crystal; case; theory; result
gas-phase ligand exchange via proton transfer RuCl4 + CH3CH(CH3)OH → Ru(CH3CH(CH3)O)Cl3 + HCl; -; ωB97X-D3(BJ); "newly formed Ru–O bond distance in product 1 1.79 Å; MBO of the newly formed Ru–O bond in product 1 1.06; Hirshfeld atomic charge of ruthenium in product 1 0.55 e; length of the newly formed H–Cl bond in the second product 1.28 Å; Mayer's bond order for the new hydrogen-chlorine bond in the second-listed product 0.99"
transition state of the gas-phase protolysis Ru(acac)3 + HCl → Ru(acac)2Cl + Hacac; "doublet path; Hacac: acetylacetone (enol), acac: acetylacetonate"; ωB97X-D3(BJ); "breaking ruthenium–oxygen bond distance 2.10 Å; Mayer bond order of the breaking Ru–O bond 0.58; breaking hydrogen–chlorine bond distance 1.78 Å; Mayer bond order of the breaking H–Cl bond 0.31; forming Ru–Cl bond length 2.94 Å; Mayer bond index for the forming Ru-Cl bond 0.38"